First-principles data

magnesium metasilicate post-perovskite (Cmcm, No. 63), (110) surface plane, 10.3 Å slab; HSE06; mean distance to the nearest neighbour: 1.795 Å; distance between the film's outermost nuclei: 9.525 Å; shortest distance between two atoms: 1.645 Å
NbRh (Pmma, No. 51), (110) surface plane, 6.5 Å slab; r2SCAN; mean distance to the nearest neighbour: 2.610 Å; distance between the film's outermost nuclei: 5.435 Å; shortest distance between two atoms: 2.568 Å
Pt$_8$Ni (I4/mmm, No. 139), (100) surface plane, 12.3 Å slab; PBEsol; mean distance to the nearest neighbour: 2.660 Å; distance between the film's outermost nuclei: 10.78 Å; shortest distance between two atoms: 2.601 Å
Ta3Mo (C2/m), (100) surface, 13.8 Å film; r2SCAN; mean distance to the nearest neighbour: 2.740 Å; distance between the film's outermost nuclei: 11.38 Å; shortest distance between two atoms: 2.688 Å
MnFe$_6$Al$_5$ (Cmmm, No. 65), (010) surface plane, 18.0 Å slab; PBEsol; mean distance to the nearest neighbour: 2.420 Å; distance between the film's outermost nuclei: 16.43 Å; shortest distance between two atoms: 2.374 Å
YAgSn, (10$\bar{1}$0) slab, ~8 Å thick, outermost Ag replaced by Cd; PBEsol; mean distance to the nearest neighbour: 2.916 Å; height between the outermost atoms: 7.234 Å; distance from a replaced site to the nearest atom of the rest of the film: 2.980 Å
Sr2YSbO6 (R-3), (11-20) surface, 11.7 Å film; HSE06; mean distance to the nearest neighbour: 2.082 Å; distance between the film's outermost nuclei: 10.73 Å; shortest distance between two atoms: 1.893 Å
TaRu$_3$Al$_2$ (P4/mmm, No. 123), (110) surface plane, 6.5 Å slab; r2SCAN; mean distance to the nearest neighbour: 2.587 Å; distance between the film's outermost nuclei: 4.383 Å; shortest distance between two atoms: 2.528 Å